Task: estimate the rev-vdW-DF2 result for the reaction Al(N(CH3)2)3Cl* → Al(N(CH3)2)2Cl* + N(CH3)2* on Al-terminated θ-CuAl2(001) (remark: this method puts whole depositions too far uphill).
Answer: reaction energy (each species adsorbed separately) -0.09 eV

Task: estimate the HSE06 (partly with r2SCAN force constants) + T-matrix and Boltzmann transport result for $\mathrm{Be_{Al}}$ in cubic AlAs (defect charge -1, carrier-phonon scattering not included) (remark: the same calculation in r2SCAN missed its lab check on dopants that give free carriers; the defect's scattering is probably a little low).
Answer: threshold defect concentration (lowering the lattice thermal conductivity at 300 K by 10%) 2.8e+19 cm⁻³ and threshold defect concentration (lowering the lattice thermal conductivity at 300 K by 50%) 4.8e+20 cm⁻³

Q: What does PBEsol give for oxygen vacancy in TiN(001)/monoclinic ZrO$_{2}$(010)/TiN(001) capacitor stack with 5.5 nm⁻² of additional oxygen (site coordinated to 1 Ti and 2 Zr, 2.0 Å from the electrode's surface plane at interface 1, 9.2×10¹³ cm⁻²) (remark: one site in one model; the defect moves or rebonds away from this site; includes another atom's leaving its site; not checked against measurements)?
A: The formation energy at the electrode's Fermi level (against O2 molecules) is 1.34 eV, the scavenging energy to move this site's O into the electrode (negative if favourable) (on an inner site of the electrode's N, which is pushed towards the interface or into it) is 0.34 eV, the scavenging energy to move this site's O into the electrode (negative if favourable) (in a vacancy of N that the electrode already has) is -3.17 eV and the energy to move this site's O to the nearer interface (negative if favourable) is -0.32 eV.

Q: What does r2SCAN give for (110) cleavage through a layer of substitutional Ge on Si sites in Si (Fd-3m) (Ge coverage 1.19 atoms nm⁻² or 1 per 4 primitive 1×1 cells, no net cell charge, cleavage through a 1.92 Å interlayer gap) (remark: not checked against measurements)?
A: The change in the rigid work of separation per Ge atom (from the pure crystal's) is -0.20 eV, the peak traction (in rigid separation) is 25.4 GPa and the relative change in the peak traction (from the pure crystal's) is -0.7 %.

Task: estimate the rev-vdW-DF2//r2SCAN+rVV10 result for the reaction O-[C6H11]* + HfCl4 → O-HfCl3* + [C6H11]Cl at a full inhibitor layer of 3-hexyne (bound by hexyne + H* → C6H11*; 2.5 per nm²) on amorphous HfO$_{2}$ with 6.7 OH per 100 Å² of surface (1.19 nm² periodic slab model) (remark: not checked against measurements; one patch of a glass that a learned potential made).
Answer: reaction energy (from the separated reactants to the adsorbed products) -0.71 eV

Task: estimate the r2SCAN+rVV10 result for the •Ga≡N3 defect near the Al$_{2}$O$_{3}$/Al$_{0.25}$Ga$_{0.75}$N(0001) interface (0.9 Å into the Al0.25Ga0.75N from interface 1, the Ga face, (0001), of Al0.25Ga0.75N against Al2O3, total charge 0, reaction: Ga• + NH3 → Ga-NH2 + H) (remark: one path at one site in one model; the released atom ends up bonded, not free; not checked against measurements).
Answer: energy of the transition state relative to the neutral dangling bond alone and NH3 in the gas 1.70 eV and energy of the final state relative to the neutral dangling bond alone and NH3 in the gas 1.32 eV

Q: What does r2SCAN+rVV10//rev-vdW-DF2 give for CH$_{3}$CHNCH$_{3}$ surface species on a RuAl(100) slab with aluminum termination (remark: the same calculation in rev-vdW-DF2 missed its lab check)?
A: The adsorption energy (negative if bound) is -1.33 eV and the formation energy (against CH4(g), NH3(g) and H2(g)) is 2.57 eV.

Task: estimate the HSE06 result for $\mathrm{P_{S}}$ in molybdenite (MoS$_{2}$) (P6$_{3}$/mmc) (remark: may be too deep; not checked against measurements).
Answer: transition level above valence band (0/-1) 0.13 eV and transition level below conduction band (0/-1) 1.32 eV

Q: What does rev-vdW-DF2//r2SCAN+rVV10 give for the reaction Ru(chd)(CO)3 → Ru(chd)(CO)3* (between the inhibitors; Ru(chd)(CO)3 = tricarbonyl(1,3-cyclohexadiene)ruthenium) at a full inhibitor layer of (dimethylamino)trimethylsilane (bound by SiMe3(NMe2) → SiC5H14N* + ½ H2; 1.9 per nm²) on Ru (0001), bare (1.57 nm² periodic slab model) (remark: not checked against measurements; the inhibitors move aside, over an unknown barrier)?
A: The reaction energy (from the separated reactants to the adsorbed products) is -2.47 eV.

Q: What does r2SCAN give for ZrN (Fm-3m) (shear plane (111), shear direction [11-2], remaining stresses zero)?
A: The true shear stress (at 21% shear strain) is 32.3 GPa and the true shear stress (at 24.5% shear strain) is 35.1 GPa.

Q: What does PBE0-D3(BJ) give for gaseous Sc(N(CH3)2)3 (10 Pa in 100 Pa of N2) (remark: not checked against measurements)?
A: The log10 of the equilibrium fraction of formula units that are monomers (100 °C) is -10.6, the log10 of the equilibrium fraction of formula units that are monomers (200 °C) is -6.9, the log10 of the equilibrium fraction of formula units that are monomers (300 °C) is -4.5 and the log10 of the equilibrium fraction of formula units that are monomers (400 °C) is -2.9.

Q: What does r2SCAN-D4//ωB97X-D3(BJ) give for the gas-phase dissociative ionization e⁻ + ZrF4(OMe2) → ZrF4 + Me2O⁺ + 2 e⁻ (remark: not checked against measurements)?
A: The thermochemical threshold energy at 0 K is 10.30 eV.

Task: estimate the RPBE//rev-vdW-DF2 result for SiF$_{2}$I surface species on a NbSi$_{2}$(10-12) slab with silicon termination (remark: the same calculation in rev-vdW-DF2 missed its lab check; some starts fell apart, so it may be short-lived).
Answer: formation energy (against HF(g), SiH4(g), HI(g) and H2(g)) -3.09 eV

Task: estimate the HSE06 result for ZrO$_{2}$ in the polar orthorhombic Pca2_1 structure with V replacing 12.5% of the cations and 3.12% of the cation sites left empty for charge compensation (cell and ions relaxed to zero stress, single Zr$_{27}$V$_{4}$O$_{64}$ SQS cell) (remark: the polar phase is strongly distorted).
Answer: mean static permittivity (at fixed strain) 33.9, static permittivity along the long axis a (at fixed strain) 22.0, static permittivity along b (at fixed strain) 31.7 and static permittivity along the polar axis c (at fixed strain) 47.9

Q: What does rev-vdW-DF2 give for the reaction TiI4* → TiI3* + I* on Al-terminated Al3Ti(110)?
A: The Ti-I distance in the transition state (breaking bond) is 3.66 Å, the magnitude of the transition state's imaginary frequency (rigid slab) is 30 cm-1, the net Bader charge on the adsorbate in the transition state is -1.46 e and the zero-point correction to the forward barrier is -0.01 eV.

Q: What does HSE06 (relaxed in HSE06) give for a-InGaZnO$_{4}$:H_i (Fermi level at the conduction band edge, relative to ½H$_{2}$) (remark: a learned potential made the glass; not checked against measurements)?
A: The standard deviation over samples of the formation energy at the most stable site (charge +1) is 0.14 eV and the standard deviation over samples of the formation energy at the most stable site (charge -1, counting only the hydride at -1) is 0.14 eV.

Q: What does rev-vdW-DF2 give for an ordered monolayer of the alkene C13H26 (Ge-H* + R-CH=CH2 → Ge-CH2CH2R*, R = undecyl) on Ge(100)-(2×1), with one H on each dimer atom (3.13 molecules per nm², 1 per cell) (remark: this kind of calculation missed its lab check; such tilts were far too large)?
A: The tilt of the tails from the surface normal is 58 degrees.

Task: estimate the PBEsol on r2SCAN geometries result for Li solute in TaSi$_{2}$ (P6$_{2}$22) (chemical potentials bounded by the elemental phases or spontaneous vacancy formation, competing compounds not considered) (remark: not checked against measurements).
Answer: equilibrium activation energy of diffusion as an interstitial, from its most stable site (Ta-rich) 3.84 eV and equilibrium activation energy of diffusion as an interstitial, from its most stable site (Si-rich) 3.64 eV

Task: estimate the PBEsol (partly with r2SCAN force constants) + T-matrix and Boltzmann transport result for $\mathrm{Li_{i}}$ in β-Si$_{3}$N$_{4}$ (P6$_{3}$/m) (+1 charge state, 1 × 10²⁰ defects per cm³, excluding scattering by free carriers, isotropic average) (remark: the same calculation in r2SCAN missed its lab check on dopants that give free carriers; the defect's scattering is probably a little low; this method makes the pure crystal's conductivity far too high; rough, as an atom is too loosely held to be harmonic).
Answer: lattice thermal conductivity at 200 K 234 W/(m K), lattice thermal conductivity at 400 K 98.1 W/(m K) and lattice thermal conductivity at 600 K 60.8 W/(m K)

Task: estimate the r2SCAN+rVV10 result for the reaction [C4H12NSi]H* + MoCl5 → [C4H12NSi]MoCl4* + HCl at a full inhibitor layer of bis(dimethylamino)dimethylsilane (bound by SiMe2(NMe2)2 + 2 H* → SiC4H13N* + C2H7N; 2.0 per nm²) on OH-terminated a-WO$_{3}$ (4.1 OH/nm²) as a model for tungsten native oxide (1.46 nm² periodic slab model) (remark: not checked against measurements; a product has no bond to the surface, and might desorb; one patch of a glass that a learned potential made; other bonds change too; the reference layer relaxed to a lower form).
Answer: reaction energy (from the separated reactants to the adsorbed products) -1.18 eV and reaction energy (from the separated reactants to the separated products) -0.72 eV

Task: estimate the transition-state theory on ωB97M-V//r2SCAN+rVV10 result for the reaction C4H12NSi* + H2 → C4H13NSi + H* at a full inhibitor layer of bis(dimethylamino)dimethylsilane (bound by SiMe2(NMe2)2 + H* → SiC4H12N* + C2H7N; 3.1 per nm²) on amorphous Ta$_{2}$O$_{5}$ with 4.7 OH per 100 Å² of surface (1.27 nm² surface unit cell, gas-phase pressure of 10 Pa) (remark: r2SCAN+rVV10 missed its lab check on layers' densities and losses; from a constrained structure, not a true saddle; one patch of a glass that a learned potential made; the slab has a lower form; with estimated vibrations).
Answer: log10 of the rate constant of the reaction from the adsorbed state in s⁻¹ (250 °C) -15.0

Task: estimate the RPBE result for 5-atom Cu cluster on the Al(111) surface (lowest total energy among the structures sampled, no cluster-surface reaction) (remark: the same calculation in r2SCAN+rVV10 missed its lab check).
Answer: binding energy per atom against isolated adatoms (positive if bound) 0.36 eV, energy to detach one atom as an isolated adatom 0.51 eV, energy per atom relative to the bulk metal 0.23 eV, binding energy per atom against free atoms (positive if bound) 2.81 eV and energy to split into adsorbed clusters of 3 and 2 atoms 0.61 eV

Q: What does r2SCAN give for Sc on Si's site in 4H-SiC (P63mc) (on the quasi-cubic site of Si, net spin 1 μB at charge 0 and 0 μB at charge -1) (remark: such values missed their lab check)?
A: The relaxation energy (charge 0, from the geometry of charge -1) is 0.17 eV, the Huang Rhys factor (charge 0, from the geometry of charge -1) is 2.9, the effective phonon energy (charge 0, along the 0/-1 configuration coordinate) is 36 meV, the relaxation energy (charge -1, from the geometry of charge 0) is 0.30 eV, the Huang Rhys factor (charge -1, from the geometry of charge 0) is 5.2 and the effective phonon energy (charge -1, along the 0/-1 configuration coordinate) is 48 meV.

Task: estimate the r2SCAN-D4//ωB97X-D3(BJ) result for the gas-phase ion-pair formation e⁻ + AsOBr → AsBr⁺ + O⁻ + e⁻ (remark: not checked against measurements).
Answer: thermochemical threshold energy at 0 K 12.50 eV